## Pca2₁ ZrO2 with 3.12% Sr on cation sites, compensated by vacancies on 1.56% of O sites, clamped to the polar phase's (001) plane at +2% biaxial strain, in its own lowest orientation, one quasi-random Zr31SrO63 cell
r2SCAN+rVV10 results
Q_Bader(Sr), mean: 1.60 e
Q_Bader(Zr), mean: 2.69 e
Q_Bader(O), mean: -1.35 e

## antipolar orthorhombic (Pbca) HfO2 with Sr on 3.12% of the cation sites and compensating vacancies on 1.56% of the O sites, clamped to the polar phase's (111) plane at +3% biaxial strain, in its own lowest orientation, one quasi-random Hf31SrO63 cell
r2SCAN+rVV10 results
Q_Bader(Sr), mean: 1.61 e
Q_Bader(Hf), mean: 2.73 e
Q_Bader(O), mean: -1.37 e

## antipolar orthorhombic (Pbca) Hf0.5Zr0.5O2 with Sr on 3.12% of the cation sites and compensating vacancies on 1.56% of the O sites, stress-free, one quasi-random Zr16Hf15SrO63 cell
r2SCAN+rVV10 results
Q_Bader(Sr), mean: 1.60 e
Q_Bader(Hf), mean: 2.73 e
Q_Bader(Zr), mean: 2.69 e
Q_Bader(O), mean: -1.36 e